DFT results

SiO2: α-quartz with 1 C and 2 H added, in charge state +2, structure 613c51 | PBEsol | energy change from the start -4.54 eV